Computed values

r²SCAN predicts that a neutral Ni-on-Pd antisite defect (Ni(Pd)) in PdNiIn₂ [Fm3̄m, cubic] (simulation box of 32 atoms) has a DOS near EF (about ±0.4 eV) of 0.426 states/eV per atom.
MS-B86bl gives Ge substituting for C (site 1 of 3) in Nb6C3N [R3] (1 in 12) a DOS near EF (about ±0.4 eV) of 0.429 states/eV per atom.